Simulation summary

[Fe(C₂H₇NO)(H₂O)₄]²⁺(aq), octahedral, quintet, ligand bound by 1 alcohol OH and 1 amine N, protonated at coordinated alcohol O; ligand, in any protonation state: ethanolamine by ωB97M-V/SMD//B3LYP-D4 with no outer waters → intrinsic atomic orbital partial charge on iron 1.42 e, intrinsic atomic orbital charge on the ethanolamine ligand 0.21 e, average IAO charge per water ligand 0.09 e, charge of the most positive hydrogen atom in the intrinsic atomic orbital basis 0.437 e, spin population ρs(Fe) 3.79
3:1:2 amorphous In-Ga-Zn oxide (In:Ga:Zn atomic ratio) by r2SCAN (remark: a learned potential made the glass) → percentage of 4-coordinated In 3 %, percentage of 5-coordinated In 47 %, percentage of 6-coordinated In 48 %, percentage of 7-coordinated In 1 %
Cu₂O(100) with 5.6×10¹⁴ cm⁻² bridging OH (copper native oxide model), reaction Ru(PhEt)(Et-chd) → C16H21Ru* + H* (by C-H scission; Ru(PhEt)(Et-chd) = (1-ethyl-1,4-cyclohexadiene)(ethylbenzene)ruthenium), at a gas pressure of 10 Pa, in a 1.43 nm² simulation cell by transition-state theory on r²SCAN+rVV10 (remark: this method missed its lab check on sticking probabilities; a by-product's leaving isn't counted; a lower path may exist; crowded by its periodic images; the product can fall back, so it assumes a further step that takes 1 s; with estimated vibrations) → log10(r_net / s⁻¹) per site at 150 °C, competing reactions neglected -16.9, log10(r_net / s⁻¹) per site at 250 °C, competing reactions neglected -16.7, log10(r_net / s⁻¹) per site at 350 °C, competing reactions neglected -16.6, log10(r_net / s⁻¹) per site at 450 °C, competing reactions neglected -16.5
H⁻ production by DEA to gas-phase BH(OH)₂ with B(OH)₂ as the neutral fragment by CCSD(T)//ωB97X-D3(BJ) (remark: not checked against measurements) → thermodynamic threshold energy at 0 K 3.80 eV
hexagonal RhB, orientation-averaged, single crystal, diffuse surface scattering (p = 0) by r²SCAN + SOC + a Boltzmann size-effect model (remark: not checked against measurements; its bulk resistivity comes from a calculation that missed its lab check) → ρ(295 K) of a square wire, w = h = 5 nm 46.1 μΩ cm, ρ(295 K) of a square wire, w = h = 10 nm 27.0 μΩ cm, ρ(295 K) of a square wire, w = h = 20 nm 17.2 μΩ cm, ρ(295 K) of a square wire, w = h = 50 nm 11.3 μΩ cm
pair of neutral Cl and Mo atoms in vacuum, lowest electronic state found, positive when Mo carries the partial positive charge by scalar-relativistic r²SCAN → dipole moment at a separation of 0.25 Å -0.27 D, dipole moment at a separation of 0.3 Å -1.00 D, dipole moment at a separation of 0.35 Å -0.56 D, dipole moment at a separation of 0.4 Å -0.18 D, dipole moment at a separation of 0.45 Å -0.36 D, dipole moment at a separation of 0.5 Å -0.37 D
wurtzite ZnO in P63mc, N on O's site, net spin 1 μB at charge 0 and 0 μB at charge -1 by DD-r²SCAN + one-dimensional multiphonon theory with HSE06 coupling (remark: this level is far from its measurements; such values missed their lab check badly, and real capture can be far faster) → electron capture cross section by direct multiphonon emission at 300 K for the defect in charge state 0 4.7e-18 cm²
gas-phase reaction AsCl2(NEtMe) → AsCl2 + NEtMe by a collision-limit estimate on ωB97M(2)//PBE0-D3(BJ) (remark: not checked against measurements) → upper limit of log10 k∞ (k∞ in s⁻¹) at 200 °C -9.0, upper limit of log10 k∞ (k∞ in s⁻¹) at 300 °C -4.0, upper limit of log10 k∞ (k∞ in s⁻¹) at 400 °C -0.5
gas-phase reaction CH3C(CH2)NC(CH3)NC(CH3)CH3 → CH3C(CH2)NCNC(CH3)CH3 + CH3 by optB88-vdW//PBE0-D3(BJ) (remark: not checked against measurements) → reaction enthalpy at 298 K 311.4 kJ mol⁻¹
OH-terminated amorphous SiO₂ (4.1 OH nm⁻²), reaction O-H* + Ru(tmm)(CO)3 → O-Ru(CO)3(tmm·H)* (Ru(tmm)(CO)3 = tricarbonyl(trimethylenemethane)ruthenium) at a full inhibitor layer of (dimethylamino)trimethylsilane (bound by SiMe3(NMe2) + H* → SiC3H9* + C2H7N; 2.8 per nm²), less one molecule per cell,, in-plane cell area 1.45 nm² by HSE06-D3(BJ)//r²SCAN+rVV10 (remark: not checked against measurements; one patch of a glass that a learned potential made; the slab has a lower form) → ΔETS (vs. separated reactants) 1.17 eV, activation barrier relative to the adsorbed state 1.81 eV, shift of the transition-state energy by the inhibitor, inhibited less uninhibited surface, each at its best site 1.05 eV, reaction energy before product desorption, relative to the separated reactants -0.05 eV
amorphous Ga-Zn oxide (Ga:Zn = 1:5), H atom (neighbours Zn at 1.82 Å (which has 2 O), Zn at 1.83 Å (3 O), Zn at 1.86 Å (3 O); nearest O at 2.83 and 2.91 Å) at an O vacancy holding one H (charge 0; as H on metal; the missing O was bonded to 4 Zn; nearest metals Zn at 1.8 Å, Zn at 1.8 Å, Zn at 2.2 Å, Zn at 2.7 Å and Zn at 3.3 Å) by r2SCAN (remark: a learned potential made the glass; it may ionize in a larger cell; this form is never the stable one in HSE06) → s-orbital spin population in the atom's PAW sphere 0.003 electrons
amorphous InGaZnO₄ with a low mass density of 5.24 g cm⁻³, In atom (bonded to 5 O; 3.96 Å from the defect) at interstitial H (charge +1; as a hydroxyl; nearest metals Zn at 2.4 Å, Zn at 2.4 Å, In at 2.7 Å, In at 2.7 Å and In at 2.7 Å) by HSE06 on r²SCAN geometries (remark: such values missed their lab check, which had only other elements; a learned potential made the glass) → ¹¹⁵In C_Q 285 MHz